Computed values

With PBE, we obtain for ordered In₀.₇₅Ga₀.₂₅Sb (P4̄3m) an energy of mixing from InSb and GaSb in the F-43m structure of 9.975 meV/atom.

With r2SCAN+D3(BJ), we obtain for the (100) surface of In4AlP2As3 (I-4m2) (4.2 Å film) a calculated smallest direct gap of 1.961 eV.